Computed values

a-In–Ga–Zn–O with cation ratio In:Ga:Zn = 2:1:2, Ga atom (with a share of the trapped electrons; neighbours O at 1.86, 1.90 and 1.93 Å; nearest metal Ga at 2.39 Å; 2.55 Å from the defect) at interstitial H (charge -1; as a hydroxyl; nearest metals Ga at 2.3 Å, Ga at 2.5 Å, Ga at 2.6 Å, Zn at 2.6 Å and In at 2.6 Å) by r²SCAN (remark: a learned potential made the glass; metals trap two of the electrons, and in HSE06 such forms are almost never as stable as charge +1; includes a lasting rearrangement of the glass) => gain of s electrons in the atom's sphere (relative to the same atom without the defect) 0.10
amorphous Ga-Zn oxide (Ga:Zn = 5:1), Zn atom (with a share of the trapped electrons; neighbours O at 2.05, 2.08 and 2.13 Å; nearest metal Ga at 2.60 Å; 1.84 Å from the defect) at an O vacancy (charge 0; the missing O was bonded to 2 Ga and 1 Zn; nearest metals Ga at 1.3 Å, Zn at 1.8 Å, Ga at 2.4 Å, Ga at 2.9 Å and Zn at 3.5 Å) by r²SCAN (remark: a learned potential made the glass) => gain of s electrons in the atom's sphere (relative to the same atom without the defect) 0.05
amorphous In-Ga-Zn oxide (In:Ga:Zn = 10:1:1), In atom (with a share of the trapped electrons; neighbours O at 2.14, 2.15 and 2.26 Å; nearest metal In at 2.85 Å; 2.05 Å from the defect) at an O vacancy (charge 0; the missing O was bonded to 3 In and 1 Zn; nearest metals In at 2.1 Å, In at 2.1 Å, Zn at 2.6 Å, In at 2.9 Å and Zn at 3.7 Å) by r²SCAN (remark: a learned potential made the glass) => gain of s electrons in the atom's sphere (relative to the same atom without the defect) 0.18